Simulation summary

According to r2SCAN+U, brownmillerite-type Ca2FeGaO5 has a B/G ratio of 2.16, a longitudinal speed of sound of 7.28 km s⁻¹, a sound velocity v_T (shear mode) of 3.90 km s⁻¹, a v_m of 4.35 km s⁻¹, a T_D of 561 K and a minimum lattice thermal conductivity of 1.6 W/m-K.
According to r2SCAN+rVV10, Zr3PTe3 (P21/m) (remark: metallic, and in good metals electrons carry most of the heat) has a B/G ratio of 1.46, a longitudinal speed of sound of 4.27 km s⁻¹, a sound velocity v_T (shear mode) of 2.56 km s⁻¹, a v_m of 2.83 km s⁻¹, a T_D of 287 K and a minimum lattice thermal conductivity of 0.61 W/m-K.
According to r2SCAN meta-GGA, Y3Sc3RhSi2 (Amm2) has a B/G ratio of 1.72, a longitudinal speed of sound of 5.65 km s⁻¹, a sound velocity v_T (shear mode) of 3.23 km s⁻¹, a v_m of 3.59 km s⁻¹, a T_D of 378 K and a minimum lattice thermal conductivity of 0.84 W/m-K.
According to r2SCAN meta-GGA, A15 Zr3Sn (remark: metallic, and in good metals electrons carry most of the heat) has a B/G ratio of 2.20, a longitudinal speed of sound of 4.84 km s⁻¹, a sound velocity v_T (shear mode) of 2.58 km s⁻¹, a v_m of 2.88 km s⁻¹, a T_D of 304 K and a minimum lattice thermal conductivity of 0.70 W/m-K.